At the r2SCAN on r2SCAN+rVV10 geometries level, a surface Mo atom (bonded to 10 Mo, and to O of the adsorbate; 0.1 Å above the adsorbate-free surface's top heavy atom; one of 3 alike) beside intact adsorbed Si(nPr)(OMe)3 on clean (110) surface of molybdenum (coverage 0.65 per nm²) (remark: at best metastable, as a reacted form is lower) shows a Bader charge of Mo (ground state) of 0.14 e and a Bader charge of Mo (with the core hole, counting its charge) of -0.30 e.